trigonal NbVCAs (space group P-3m1)
functional: r2SCAN meta-GGA
V quadrupolar coupling magnitude: 1.80 MHz
highest pure quadrupole resonance frequency of vanadium: 0.385 MHz
Vzz at the As nucleus: -6.68 ×10²¹ V/m²
(Vxx − Vyy)/Vzz at the As site: 0.00
As quadrupolar coupling magnitude: 50.3 MHz
highest pure quadrupole resonance frequency of arsenic: 25.1 MHz

tetragonal BaPd4Sn2 (space group I4/mcm)
functional: r2SCAN meta-GGA
Pd quadrupolar coupling magnitude: 89.0 MHz
highest pure quadrupole resonance frequency of palladium: 23.6 MHz
Vzz at the Sn nucleus: -8.92 ×10²¹ V/m²
(Vxx − Vyy)/Vzz at the Sn site: 0.63

tetragonal Ti2CrIr2AgAl2 (space group P-4m2)
functional: r2SCAN meta-GGA
Al quadrupolar coupling magnitude: 2.23 MHz
highest pure quadrupole resonance frequency of aluminum: 0.620 MHz

orthorhombic Ni2PdSi (space group Cmcm)
functional: r2SCAN meta-GGA
Pd quadrupolar coupling magnitude: 40.2 MHz
highest pure quadrupole resonance frequency of palladium: 12.0 MHz
Vzz at the Si nucleus: 1.20 ×10²¹ V/m²
(Vxx − Vyy)/Vzz at the Si site: 0.07